First-principles data

Calculations on NbMo3S7Se in P3m1 with HSE06+D3(BJ) yield a calculated bandgap energy of 0.00 eV. Calculations on SrPd6Bi in Cmmm with PBEsol yield a density of states within about 0.4 eV of the Fermi energy of 0.486 states/eV per atom. Calculations on Al4B3Sb7 in Imm2 with r2SCAN yield a calculated direct gap Eg,dir of 0.433 eV. Calculations on Co2Au2InSb in P-6m2 with PBEsol yield an a-axis length of 4.432 Å, a length of lattice vector c of 5.614 Å, a mass density of 13.01 g/cc and an average nearest-neighbor distance ⟨dNN⟩ of 2.626 Å.